First-principles data

Sb4V5 [No. 87], W(V) defect (12-fold site), 1 out of 15 by DFT (r2SCAN) → substitution energy 0.3 eV
Nb2AlC MAX phase [P63/mmc], Br substituting for C, 1 in 8 by DFT (PBEsol) → substitution energy 5.4 eV
AgCu4Ti3 [No. 25], Au(Ag) defect, 1 out of 4 by SevenNet-l3i5 (machine-learned potential) → substitution energy -0.7 eV
2H-NbS2 [P63/mmc], Gd substituting for Nb, 1 in 8 by r2SCAN+D3(BJ) (remark: doubtful: it includes the strain energy of another functional's geometry) → substitution energy 0.0 eV
AuCuSn2 [No. 2], Pt(Au) defect (site 1 of 2), 1 out of 6 by PET-OMAD-S (machine-learned potential) → substitution energy -0.8 eV
In3GaSe4 [P-6m2], S substituting for Se (site 1 of 4), 1 in 24 by r2SCAN+D4 → substitution energy -0.1 eV
gamma-O5Ti3 [No. 15], vanadium substituting for Ti (site 2 of 2), 1 out of 12 by DFT (PBEsol) → substitution energy 1.6 eV
ordered Cd0.5Zn0.5Te [No. 115], Hg(Zn) defect, 1 out of 8 by AM05 (remark: doubtful: it includes the strain energy of another functional's geometry) → substitution energy 0.5 eV
ordered In0.625Al0.375N [No. 6], C(N) defect (site 1 of 6), 1 out of 16 by DFT (LDA) (remark: doubtful: it includes the strain energy of another functional's geometry) → substitution energy 4.3 eV
Cu2HfSe3 [P-1], P substituting for Se (next to 3 Cu and 3 Hf), 1 in 12 by r2SCAN+rVV10 → substitution energy 1.0 eV
B20 PtAl [P213], Fe substituting for Pt, 1 in 16 by PET-OMat-S (machine-learned potential) → substitution energy 1.8 eV
Sb8Se3 [C2/m], Te substituting for Se (3-fold site), 1 in 9 by DFT (LDA) (remark: doubtful: it includes the strain energy of another functional's geometry) → substitution energy 0.2 eV
CsF4Mn [No. 85], Cd(Mn) defect, 1 out of 4 by DFT (PBEsol) → substitution energy 1.3 eV
Ti2Ni [Fd-3m], La substituting for Ti (14-fold site), 1 in 16 by hybrid DFT (HSE06) (remark: doubtful: it includes the strain energy of another functional's geometry) → substitution energy 2.9 eV
PRhZr [No. 62], Au(Rh) defect, 1 out of 8 by DFT (PBEsol) → substitution energy 2.3 eV
Ga3In4P7 [No. 160], As(P) defect (site 7 of 7), 1 out of 21 by hybrid DFT (HSE06) → substitution energy 0.1 eV
Pt2S2SeTe [No. 156], Sb(Te) defect (site 2 of 2), 1 out of 6 by HSE06+D3(BJ) (remark: doubtful: it relaxed to a cell whose proportions differ from the given one's by over 8%) → substitution energy -0.2 eV
AgCa2O6Te [No. 1], F(O) defect (site 4 of 6), 1 out of 18 by r2SCAN-L (remark: doubtful: it includes the strain energy of another functional's geometry) → substitution energy -1.9 eV
ordered SrMg0.25Zn0.75 [No. 25], Zr(Sr) defect (next to 7 Zn), 1 out of 16 by BEEF-vdW (remark: doubtful: it includes the strain energy of another functional's geometry) → substitution energy 1.4 eV
Zr5Te6 [P-3m1], Sb substituting for Zr (site 1 of 4), 1 in 15 by DFT (LDA) (remark: doubtful: it includes the strain energy of another functional's geometry) → substitution energy 3.4 eV
Pt2Si4TiW [No. 123], Nb(Ti) defect, 1 out of 4 by DFT (PBEsol) → substitution energy 0.4 eV
G-phase Al16Ni7Ti6, Cd(Al) defect (12-fold site), 1 out of 16 by DFT (r2SCAN) → substitution energy 1.8 eV
Al9CaY2 [No. 166], W(Ca) defect, 1 out of 4 by DFT (r2SCAN) (remark: doubtful) → substitution energy 2.7 eV
CaV2O5 [P21/m], Se substituting for O (next to 3 V), 1 in 20 by DFT (PBEsol) (remark: doubtful: it relaxed to a cell whose proportions differ from the given one's by over 8%) → substitution energy 4.7 eV
Ca2Ir2O7 [I41/amd], S substituting for O (next to 2 Ir), 1 in 28 by DFT (r2SCAN) → substitution energy 2.7 eV
Ba2MnO3 [C2/c], La substituting for Ba (site 2 of 2), 1 in 8 by hybrid DFT (HSE06) (remark: not the ground state) → substitution energy -0.2 eV
Ti4ZnInO2 [P-6m2], Pb substituting for Ti (site 1 of 2), 1 in 16 by DFT (r2SCAN) → substitution energy 2.7 eV
Ga2PSb [I-42d], Ge substituting for P, 1 in 10 by DFT (r2SCAN) → substitution energy 1.3 eV
Sn4PtS10 [P-3m1], Sb substituting for S (site 3 of 5), 1 in 30 by DFT (LDA) (remark: doubtful: it includes the strain energy of another functional's geometry) → substitution energy 2.2 eV
orthorhombic B2Ru, Sb(Ru) defect, 1 out of 8 by MS2 (remark: doubtful: it includes the strain energy of another functional's geometry) → substitution energy 6.0 eV
As3Ga7Sb4 [No. 8], Pb(Ga) defect (site 5 of 7), 1 out of 21 by hybrid DFT (HSE06) → substitution energy 1.6 eV
IrMg4PtSn2 [No. 187], Ni(Ir) defect, 1 out of 4 by PET-OMat-S (machine-learned potential) → substitution energy 0.8 eV